Calculated properties

| crystal | symmetry | system | functional | remark | result |
|---|---|---|---|---|---|
| Ca5MgTe5S | Cm | - | r2SCAN meta-GGA | - | E$_f$ -1.81 eV atom⁻¹ |
| LiGeBiTe$_3$ | #156 | - | DFT-LDA | doubtful | ⟨ε$_∞$⟩ 26.54; direction-averaged n(0) 5.151 |
| V$_2$MoSe$_6$ | #187 | uniaxial strain ε = -1% along [11-20] | r²SCAN+rVV10 | - | a 3.325 Å; c 20.00 Å; D$_{calc}$ 5.862 g/cm^3; average nearest-neighbor distance ⟨d$_{NN}$⟩ 2.499 Å; shortest Se–neighbor distance in the first coordination shell 2.485 Å; longest Se–X distance (X = first-shell neighbor) 2.538 Å |
| Xe | P63/mmc | -3.6% biaxial strain in the (0001) plane, other dimensions held | HSE06+D3 | - | average nearest-neighbor distance ⟨d$_{NN}$⟩ 4.509 Å; shortest Xe–neighbor distance in the first coordination shell 4.509 Å; longest Xe–X distance (X = first-shell neighbor) 4.619 Å |
| SrMgYTaO$_6$ | #216 | - | AM05 | doubtful: it includes the strain energy of another functional's geometry | E$_f$ -3.02 eV atom⁻¹ |
| PbZn$_3$Te$_4$ | #160 | - | DFT (PBEsol) | - | calculated lowest direct bandgap 1.233 eV |
| Ru$_2$Co$_2$Cu | #107 | - | DFT (PBEsol) | - | bulk modulus 252 GPa |
| La3Al2In4 | C2/m | - | SG4 | doubtful: it includes the strain energy of another functional's geometry | E$_f$ -0.52 eV atom⁻¹ |